Computed values

With transition-state theory on r2SCAN+rVV10, we obtain for the reaction [C4H9S]* + Mo(PhEt)2 → [C4H9S]Mo(PhEt)* + PhEt (Mo(PhEt)2 = bis(ethylbenzene)molybdenum) at a full inhibitor layer of butanethiol (bound by BuSH → C4H9S* + ½ H2; 5.6 per nm²) on bare TiN(100) surface (lateral cell area 1.78 nm², under 10 Pa of gas) (remark: not checked against measurements; a structure isn't fully relaxed; from a constrained structure, not a true saddle; its electronic state is in doubt; the final products' energy is unknown; the reference layer relaxed to a lower form; with estimated vibrations) a log10 of the net turnover frequency in s⁻¹ at 150 °C, neglecting competing reactions of -66.0, a log10 of the net turnover frequency in s⁻¹ at 250 °C, neglecting competing reactions of -53.7 and a log10 of the net turnover frequency in s⁻¹ at 350 °C, neglecting competing reactions of -45.3.
Calculations on the reaction [C5H4N]* + Hf(NMe2)4 → NMe2* + [C5H4N]Hf(NMe2)3* (Hf(NMe2)4 = tetrakis(dimethylamido)hafnium) at a full inhibitor layer of pyridine (bound by pyridine → C5H4N* + ½ H2; 4.7 per nm²), less one molecule per cell, on bare W(110) surface (lateral cell area 1.48 nm², under 10 Pa of gas) with transition-state theory on r2SCAN+rVV10 (remark: not checked against measurements; from a constrained structure, not a true saddle; the product can fall back, so it assumes a further step that takes 1 s; the true top may be higher; with estimated vibrations) yield a log10 of the net turnover frequency in s⁻¹ at 150 °C, neglecting competing reactions of -8.6, a log10 of the net turnover frequency in s⁻¹ at 250 °C, neglecting competing reactions of -10.7 and a log10 of the net turnover frequency in s⁻¹ at 350 °C, neglecting competing reactions of -12.1.
With transition-state theory on rev-vdW-DF2//r2SCAN+rVV10, we obtain for the reaction [C6H15O3Si]* + MoO2Cl2 → Cl* + [C6H15O3Si]MoO2Cl* at a full inhibitor layer of trimethoxy(propyl)silane (bound by Si(nPr)(OMe)3 → SiC6H15O3* + ½ H2; 1.8 per nm²) on bare Pt(111) (1.67 nm² cell, gas at 10 Pa) (remark: not checked against measurements; from a constrained structure, not a true saddle; the product can fall back, so it assumes a further step that takes 1 s; the top may be a constrained point on the way into the layer; with estimated vibrations) a log10 of the net turnover frequency in s⁻¹ at 250 °C, neglecting competing reactions of -8.2, a log10 of the net turnover frequency in s⁻¹ at 400 °C, neglecting competing reactions of -9.3 and a log10 of the net turnover frequency in s⁻¹ at 550 °C, neglecting competing reactions of -9.9.
With transition-state theory on r2SCAN+rVV10, we obtain for the reaction H2 → H* + H* on native-oxide model for ruthenium consisting of a disordered RuO2 layer on Ru(0001) with 3.8 OH per square nanometre (lateral cell area 1.57 nm², under 10 Pa of gas) (remark: this method missed its lab check on barriers; one patch of a glass that a learned potential made; the product can fall back, so it assumes a further step that takes 1 s; with estimated vibrations) a log10 of the net turnover frequency in s⁻¹ at 150 °C, neglecting competing reactions of -3.3, a log10 of the net turnover frequency in s⁻¹ at 250 °C, neglecting competing reactions of -5.0, a log10 of the net turnover frequency in s⁻¹ at 350 °C, neglecting competing reactions of -6.1 and a log10 of the net turnover frequency in s⁻¹ at 450 °C, neglecting competing reactions of -6.9.
With transition-state theory on optB88-vdW//r2SCAN+rVV10, we obtain for the reaction Ru(EtCp)2 → Ru(EtCp)* + EtCp* (Ru(EtCp)2 = bis(ethylcyclopentadienyl)ruthenium) on Ru(0001) surface with a full monolayer of hydrogen adsorbed at fcc sites (lateral cell area 1.01 nm², under 10 Pa of gas) (remark: r2SCAN+rVV10 missed its lab check on sticking probabilities; another reaction may be faster; crowded by its periodic images; the product can fall back, so it assumes a further step that takes 1 s; the saddle may be that of another motion; with estimated vibrations) a log10 of the net turnover frequency in s⁻¹ at 150 °C, neglecting competing reactions of -11.9, a log10 of the net turnover frequency in s⁻¹ at 250 °C, neglecting competing reactions of -12.2, a log10 of the net turnover frequency in s⁻¹ at 350 °C, neglecting competing reactions of -12.5 and a log10 of the net turnover frequency in s⁻¹ at 450 °C, neglecting competing reactions of -12.7.
With transition-state theory on optB88-vdW//r2SCAN+rVV10, we obtain for the reaction GeH4 → GeH3* + H* on amorphous HfO2 with 6.7 OH/nm² (lateral cell area 1.19 nm², under 10 Pa of gas) (remark: r2SCAN+rVV10 missed its lab check on sticking probabilities; one patch of a glass that a learned potential made; the product can fall back, so it assumes a further step that takes 1 s; the product is barely a minimum; with estimated vibrations) a log10 of the net turnover frequency in s⁻¹ at 150 °C, neglecting competing reactions of -25.7, a log10 of the net turnover frequency in s⁻¹ at 250 °C, neglecting competing reactions of -23.3, a log10 of the net turnover frequency in s⁻¹ at 350 °C, neglecting competing reactions of -21.8 and a log10 of the net turnover frequency in s⁻¹ at 450 °C, neglecting competing reactions of -20.6.
Calculations on the reaction O-H* + MoCp2H2 → O-MoH2(C5H5)* + CpH (MoCp2H2 = bis(cyclopentadienyl)dihydridomolybdenum) at a full inhibitor layer of acetic acid (bound by AcOH + OH* → C2H3O2* + H2O; 5.4 per nm²) on amorphous Al2O3 with 7.2 OH/nm² (lateral cell area 1.11 nm², under 10 Pa of gas) with transition-state theory on optB88-vdW//r2SCAN+rVV10 (remark: not checked against measurements; one patch of a glass that a learned potential made; the reference layer relaxed to a lower form; the slab has a lower form; with estimated vibrations) yield a log10 of the net turnover frequency in s⁻¹ at 150 °C, neglecting competing reactions of -38.9, a log10 of the net turnover frequency in s⁻¹ at 250 °C, neglecting competing reactions of -31.6 and a log10 of the net turnover frequency in s⁻¹ at 350 °C, neglecting competing reactions of -26.7.
Calculations on the reaction N-H* + MoO2Cl2 → N-MoO2Cl* + HCl at a full inhibitor layer of butanoic acid (bound by nPrCOOH + NH2* → C4H7O2* + NH3; 4.3 per nm²) on amorphous Si3N4 with 4.3 NH2 and 4.3 NH per 100 Å² of surface (lateral cell area 1.16 nm², under 10 Pa of gas) with transition-state theory on rev-vdW-DF2//r2SCAN+rVV10 (remark: not checked against measurements; its edge-sharing tetrahedra may be unusually reactive; one patch of a glass that a learned potential made; the slab has a lower form; with estimated vibrations) yield a log10 of the net turnover frequency in s⁻¹ at 250 °C, neglecting competing reactions of -6.9, a log10 of the net turnover frequency in s⁻¹ at 400 °C, neglecting competing reactions of -5.5 and a log10 of the net turnover frequency in s⁻¹ at 550 °C, neglecting competing reactions of -4.5.
With transition-state theory on r2SCAN+rVV10, we obtain for the reaction [C6H6N]* + Ru(EtCp)2 → EtCp* + [C6H6N]Ru(EtCp) (Ru(EtCp)2 = bis(ethylcyclopentadienyl)ruthenium) at a full inhibitor layer of aniline (bound by aniline → C6H6N* + ½ H2; 5.4 per nm²) on bare Cu(111) (1.48 nm² cell, gas at 10 Pa) (remark: not checked against measurements; a surface atom is drawn up, over an unknown barrier; from a constrained structure, not a true saddle; the final products' energy is unknown; with estimated vibrations) a log10 of the net turnover frequency in s⁻¹ at 150 °C, neglecting competing reactions of -34.0, a log10 of the net turnover frequency in s⁻¹ at 250 °C, neglecting competing reactions of -27.6 and a log10 of the net turnover frequency in s⁻¹ at 350 °C, neglecting competing reactions of -23.2.
With transition-state theory on ωB97M-V//r2SCAN+rVV10, we obtain for the reaction pyrrole → NC4H4* + H* (by N-H scission, opening one of the surface's Si-O bonds) on amorphous SiO2 with 4.1 OH/nm² (lateral cell area 1.45 nm², under 10 Pa of gas) (remark: r2SCAN+rVV10 missed its lab check on sticking probabilities; one patch of a glass that a learned potential made; the adsorbed and transition states count from slightly different forms of the surface; the product can fall back, so it assumes a further step that takes 1 s; the slab has a lower form; with estimated vibrations) a log10 of the net turnover frequency in s⁻¹ at 150 °C, neglecting competing reactions of -16.7, a log10 of the net turnover frequency in s⁻¹ at 250 °C, neglecting competing reactions of -13.8, a log10 of the net turnover frequency in s⁻¹ at 350 °C, neglecting competing reactions of -13.1 and a log10 of the net turnover frequency in s⁻¹ at 450 °C, neglecting competing reactions of -13.2.
With transition-state theory on rev-vdW-DF2//r2SCAN+rVV10, we obtain for the reaction MoCl5 → MoCl4* + Cl* at a full inhibitor layer of methanethiol (bound by MeSH → CH3S* + ½ H2; 7.8 per nm²), less one molecule per cell, on bare Mo(110) surface (lateral cell area 1.54 nm², under 10 Pa of gas) (remark: not checked against measurements; each molecule is taken to wait as the bound ion; from a constrained structure, not a true saddle; the adsorbed precursor is ionized, so this holds only at about one per cell; the inhibitors move aside, over an unknown barrier; the product can fall back, so it assumes a further step that takes 1 s; with estimated vibrations) a log10 of the net turnover frequency in s⁻¹ at 250 °C, neglecting competing reactions of -7.7, a log10 of the net turnover frequency in s⁻¹ at 400 °C, neglecting competing reactions of -6.3 and a log10 of the net turnover frequency in s⁻¹ at 550 °C, neglecting competing reactions of -6.5.
Calculations on the reaction [C2H5O]* + Ru(EtCp)2 → EtCp* + [C2H5O]Ru(EtCp) (Ru(EtCp)2 = bis(ethylcyclopentadienyl)ruthenium) at a full inhibitor layer of ethanol (bound by EtOH + OH* → C2H5O* + H2O; 4.7 per nm²) on amorphous Ta2O5 with 4.7 OH/nm² (lateral cell area 1.27 nm², under 10 Pa of gas) with transition-state theory on optB88-vdW//r2SCAN+rVV10 (remark: not checked against measurements; from a constrained structure, not a true saddle; one patch of a glass that a learned potential made; the products lie above the transition state; the separated products may be too high; the slab has a lower form; with estimated vibrations) yield a log10 of the net turnover frequency in s⁻¹ at 150 °C, neglecting competing reactions of -25.4, a log10 of the net turnover frequency in s⁻¹ at 250 °C, neglecting competing reactions of -20.9 and a log10 of the net turnover frequency in s⁻¹ at 350 °C, neglecting competing reactions of -17.9.
Calculations on the reaction BCl3 → BCl2* + Cl* on pristine Si(100) with tilted dimers in a p(2×2) arrangement (lateral cell area 1.18 nm², under 10 Pa of gas) with transition-state theory on r2SCAN+rVV10 (remark: this method missed its lab check on sticking probabilities; no saddle was found; the product can fall back, so it assumes a further step that takes 1 s) yield a log10 of the net turnover frequency in s⁻¹ at 150 °C, neglecting competing reactions of 4.4, a log10 of the net turnover frequency in s⁻¹ at 250 °C, neglecting competing reactions of 4.3, a log10 of the net turnover frequency in s⁻¹ at 350 °C, neglecting competing reactions of 4.3 and a log10 of the net turnover frequency in s⁻¹ at 450 °C, neglecting competing reactions of 3.7.
With transition-state theory on optB88-vdW//r2SCAN+rVV10, we obtain for the reaction Mo(MeCp)(CO)2(NO) → Mo(MeCp)(CO)2* + NO* (Mo(MeCp)(CO)2(NO) = dicarbonyl(methylcyclopentadienyl)(nitrosyl)molybdenum) on clean TiSi2(001) with the C54 structure (lateral cell area 1.57 nm², under 10 Pa of gas) (remark: r2SCAN+rVV10 missed its lab check on sticking probabilities; from a constrained structure, not a true saddle; the adsorbed molecule has a nearly broken bond; the slab has a lower form; with estimated vibrations) a log10 of the net turnover frequency in s⁻¹ at 150 °C, neglecting competing reactions of 4.2, a log10 of the net turnover frequency in s⁻¹ at 250 °C, neglecting competing reactions of 4.2, a log10 of the net turnover frequency in s⁻¹ at 350 °C, neglecting competing reactions of 4.1 and a log10 of the net turnover frequency in s⁻¹ at 450 °C, neglecting competing reactions of 4.0.
With transition-state theory on optB88-vdW//r2SCAN+rVV10, we obtain for the reaction RuCp2 → C10H9Ru* + H* (by C-H scission; RuCp2 = bis(cyclopentadienyl)ruthenium) on Cu2O(100) with 5.6 bridging OH per nm² (a model of copper's native oxide) (1.43 nm² cell, gas at 10 Pa) (remark: r2SCAN+rVV10 missed its lab check on sticking probabilities; a by-product's leaving isn't counted; a higher saddle may lie on the way; the product can fall back, so it assumes a further step that takes 1 s) a log10 of the net turnover frequency in s⁻¹ at 150 °C, neglecting competing reactions of -8.4, a log10 of the net turnover frequency in s⁻¹ at 250 °C, neglecting competing reactions of -6.7, a log10 of the net turnover frequency in s⁻¹ at 350 °C, neglecting competing reactions of -6.5 and a log10 of the net turnover frequency in s⁻¹ at 450 °C, neglecting competing reactions of -7.2.
With transition-state theory on rev-vdW-DF2//r2SCAN+rVV10, we obtain for the reaction RuCp2 → Ru(C5H5)* + C5H5* (RuCp2 = bis(cyclopentadienyl)ruthenium) on bare NiAl(110) surface (lateral cell area 0.92 nm², under 10 Pa of gas) (remark: this method missed its lab check on sticking probabilities; a higher saddle may lie on the way; a lower path may exist; other bonds change too; the product can fall back, so it assumes a further step that takes 1 s; the saddle covers only part of the step; with estimated vibrations) a log10 of the net turnover frequency in s⁻¹ at 150 °C, neglecting competing reactions of -11.5, a log10 of the net turnover frequency in s⁻¹ at 250 °C, neglecting competing reactions of -9.2, a log10 of the net turnover frequency in s⁻¹ at 350 °C, neglecting competing reactions of -8.3 and a log10 of the net turnover frequency in s⁻¹ at 450 °C, neglecting competing reactions of -8.8.